Calculated properties

Q: What does EAM (force field) give for ordered W1.5Mo1.5Pt [P-4m2, No. 115]?
A: The volume is 16.9 Å³ per atom.

Task: estimate the HSEsol result for IrNi5 [P-62m, No. 189].
Answer: density of states within about 0.2 eV of the Fermi level 0.389 states/eV per atom, spin polarisation near the Fermi level -42.05 % and largest spin moment on one atom 0.946 μB